DFT results

Calculations on Hf2ZrSnS8 (P1) (1.5 GPa) with DFT-LDA yield a computed band gap of 0.30 eV. Calculations on SbSeO (I4/mmm) with hybrid DFT (HSE06) yield a computed band gap of 0.52 eV. Calculations on C26H10F4S4 (P21/c) (at 1.5 GPa) with HSE06+D3(BJ) yield a computed band gap of 2.62 eV. As measured, unstrained SnBr2 (Pnma) has a band gap of 3.4 eV. With hybrid DFT (HSE06), we obtain for tin(II) bromide (Pnma) (uniaxial strain ∥ [001]: -3%) a computed band gap of 3.09 eV. Measurements on unstrained Al (Fm-3m) find a band gap of 0 eV (a metal, no gap). Calculations on hcp Al (P63/mmc) (+1.6% uniaxial strain along [0001]) with HSE12s yield a computed band gap of 0.00 eV. Calculations on KBaP (F-43m) (+2.4% biaxial strain in the (110) plane) with QSGW yield a computed band gap of 2.19 eV. Calculations on Hf2GaC (R3m) with SCAN+rVV10 yield a computed band gap of 0.00 eV. With hybrid DFT (HSE06), we obtain for Rh4Ni3PtGe4 (P-43m) (9 GPa) a computed band gap of 0.00 eV.